Simulation summary

ordered W0.5Mo0.5Se2 [P-6m2], point defect Re_Mo, in the growth that favours it most by r2SCAN+rVV10 with HSE06 band edges => formation energy at the VBM for charge state +1 0.07 eV, formation energy at the VBM for charge state 0 0.93 eV, formation energy at the VBM for charge state -1 2.64 eV
Zr3GeO8 [I-42m], interstitial O, in the growth that favours it most by r2SCAN with HSE06 band edges => formation energy at the VBM for charge state 0 3.33 eV, formation energy at the VBM for charge state -1 6.11 eV, formation energy at the VBM for charge state -2 7.96 eV